First-principles data

When an O atom (bonded to 4 In; 2.66 Å from the defect) at an O vacancy with one H 2.8 Å away (charge -1; as H on metal; the missing O was bonded to 4 In; the metals nearest to the vacant site are In at 1.8 Å, In at 2.1 Å, In at 2.1 Å, In at 2.6 Å and In at 3.7 Å) in glassy In2O3 is calculated with r²SCAN (remark: not checked against measurements; a learned potential made the glass; it may ionize in a larger cell; metals trap two of the electrons, and in HSE06 such forms are almost never as stable as charge +1; without the cell's charged background, about 0.2 eV higher per unit of positive charge; with the core hole its sign may differ), the initial-state O 1s core-level binding energy shift relative to the O average in the defect-free film is 0.38 eV and the O 1s binding energy shift in the initial-state approximation, relative to the same atom without the defect is 0.23 eV.

When an H atom (neighbours Zn at 1.85 Å (which has 3 O), In at 1.95 Å (5 O), Zn at 1.99 Å (3 O); nearest O at 2.56 and 2.62 Å) at an O vacancy holding one H (charge -1; as H on metal; the missing O was bonded to 2 In and 2 Zn; nearest metals Zn at 1.7 Å, Zn at 2.0 Å, In at 2.1 Å, In at 2.1 Å and In at 3.1 Å) in amorphous In-Ga-Zn-O (In:Ga:Zn = 1:1:2) is calculated with r²SCAN (remark: such values missed their lab check, which had only other elements; a learned potential made the glass; it may ionize in a larger cell; metals trap two of the electrons, and in HSE06 such forms are almost never as stable as charge +1), the ²H quadrupole coupling constant C_Q is -0.031 MHz and the EFG asymmetry parameter η is 0.37.